Calculated properties

Compound, Symmetry, Case, Theory, Remark, Result
4H-SiC, "P6_3mc, hexagonal", "complex of a B-for-Si substitution and a P-for-Si substitution, charge-state-specific ground-state geometry", DD-r²SCAN, not checked against measurements, "lowest principal elastic dipole moment at charge 0 (positive sign: defect expands the lattice) -13.5 eV; intermediate principal elastic dipole component, charge 0 (sign convention: positive = expansive) -13.1 eV; elastic dipole tensor, max. principal value (q = 0, > 0 for expansion) -12.3 eV"
monoclinic Ga2O3, -, "complex of a Sn-for-Ga substitution and a Ga-site vacancy, minimum-energy geometry along the jump path", r2SCAN, depends on the cell's size; not checked against measurements, "lowest principal value of the defect elastic dipole, q = -2, Fermi energy at the valence-band maximum (expansion positive) -1.0 eV; elastic dipole tensor, middle principal component, q = -2, E_F at VBM, positive if the defect expands the lattice 8.1 eV; P_max(q = -2, E_F = E_VBM), largest eigenvalue of the elastic dipole tensor (positive = expansion) 17.5 eV"
BN, "F-43m, cubic", "complex of a Si-for-B substitution and the H interstitial, charge-state-specific ground-state geometry", r2SCAN, not checked against measurements, "lowest principal elastic dipole moment at charge 0 (positive sign: defect expands the lattice) 18.5 eV; intermediate principal elastic dipole component, charge 0 (sign convention: positive = expansive) 26.3 eV; elastic dipole tensor, max. principal value (q = 0, > 0 for expansion) 26.3 eV"
Si, -, "complex of B on a lattice site and the Cr interstitial, charge-state-specific ground-state geometry", DD-r²SCAN, -, "lowest principal elastic dipole moment at charge 0 (positive sign: defect expands the lattice) -7.3 eV; intermediate principal elastic dipole component, charge 0 (sign convention: positive = expansive) -4.6 eV; elastic dipole tensor, max. principal value (q = 0, > 0 for expansion) -4.6 eV"
β-Si3N4, "P6_3/m, hexagonal", "complex of a Si antisite on the N site and the O interstitial, charge-state-specific ground-state geometry", HSE06, not checked against measurements, "lowest principal value of the defect elastic dipole, q = -3, Fermi energy at the valence-band maximum (expansion positive) -3.6 eV; elastic dipole tensor, middle principal component, q = -3, E_F at VBM, positive if the defect expands the lattice 24.8 eV; P_max(q = -3, E_F = E_VBM), largest eigenvalue of the elastic dipole tensor (positive = expansion) 28.7 eV"
bixbyite In2O3, -, "Hg-for-In substitution, charge-state-specific ground-state geometry", HSE06, not checked against measurements, "lowest principal value of the defect elastic dipole, q = -1, Fermi energy at the valence-band maximum (expansion positive) 6.4 eV; elastic dipole tensor, middle principal component, q = -1, E_F at VBM, positive if the defect expands the lattice 7.9 eV; P_max(q = -1, E_F = E_VBM), largest eigenvalue of the elastic dipole tensor (positive = expansion) 8.0 eV"
monoclinic HfO2, "P2_1/c, monoclinic", "Ir-for-Hf substitution, charge-state-specific ground-state geometry", DD-r²SCAN, the spin is unsure; not checked against measurements, "lowest principal value of the defect elastic dipole, q = +1, Fermi energy at the valence-band maximum (expansion positive) -9.8 eV; elastic dipole tensor, middle principal component, q = +1, E_F at VBM, positive if the defect expands the lattice -8.9 eV; P_max(q = +1, E_F = E_VBM), largest eigenvalue of the elastic dipole tensor (positive = expansion) -4.7 eV"
cubic Y2O3, -, "complex of a N-for-O substitution and the H interstitial, charge-state-specific ground-state geometry", HSE06, the pair may not be bound; the supercell may bias an open shell's anisotropy; not checked against measurements, "lowest principal value of the defect elastic dipole, q = +3, Fermi energy at the valence-band maximum (expansion positive) 4.4 eV; elastic dipole tensor, middle principal component, q = +3, E_F at VBM, positive if the defect expands the lattice 9.6 eV; P_max(q = +3, E_F = E_VBM), largest eigenvalue of the elastic dipole tensor (positive = expansion) 14.6 eV"
AlN, -, "complex of a Si-for-Al substitution and a Si-for-Al substitution, charge-state-specific ground-state geometry", DD-r²SCAN, the pair may not be bound; not checked against measurements, "lowest principal value of the defect elastic dipole, q = +2, Fermi energy at the valence-band maximum (expansion positive) -16.1 eV; elastic dipole tensor, middle principal component, q = +2, E_F at VBM, positive if the defect expands the lattice -15.9 eV; P_max(q = +2, E_F = E_VBM), largest eigenvalue of the elastic dipole tensor (positive = expansion) 3.8 eV"
ZrSiO4, I41/amd, "interstitial Mg, in the lowest form on its migration path", HSE06, not checked against measurements, "lowest principal value of the defect elastic dipole, q = +2, Fermi energy at the valence-band maximum (expansion positive) 6.1 eV; elastic dipole tensor, middle principal component, q = +2, E_F at VBM, positive if the defect expands the lattice 9.6 eV; P_max(q = +2, E_F = E_VBM), largest eigenvalue of the elastic dipole tensor (positive = expansion) 17.7 eV"
alpha-Al2O3, -, "Fe-for-Al substitution, charge-state-specific ground-state geometry", DD-r²SCAN, the supercell may bias an open shell's anisotropy; not checked against measurements, "lowest principal value of the defect elastic dipole, q = +1, Fermi energy at the valence-band maximum (expansion positive) -3.0 eV; elastic dipole tensor, middle principal component, q = +1, E_F at VBM, positive if the defect expands the lattice -1.7 eV; P_max(q = +1, E_F = E_VBM), largest eigenvalue of the elastic dipole tensor (positive = expansion) 6.3 eV"
low quartz (SiO2), -, "Ir interstitial, charge-state-specific ground-state geometry", r2SCAN, the supercell may bias an open shell's anisotropy; not checked against measurements, "lowest principal elastic dipole moment at charge 0 (positive sign: defect expands the lattice) 1.1 eV; intermediate principal elastic dipole component, charge 0 (sign convention: positive = expansive) 3.0 eV; elastic dipole tensor, max. principal value (q = 0, > 0 for expansion) 17.1 eV"